Simulation summary

Q: What does RPBE ΔSCF on r2SCAN+rVV10 geometries give for a surface Co atom (bonded to 9 Co, and to 2 C of the adsorbate; 0.1 Å above the adsorbate-free surface's top heavy atom) beside intact adsorbed CoCp2 on adsorbate-free Co(0001) (adsorbed at a surface density of 1.19 × 10¹⁴ per cm²) (remark: its lab check passed, but had no case like this; partly dissociated, with a bond stretched by over 18%; its calibration, in a metal, may not carry over; at best metastable, as a reacted form is lower; about the mean of a spin-split line)?
A: The BE(Co 2p3/2) relative to the Fermi edge with single-line experimental calibration is 778.09 eV.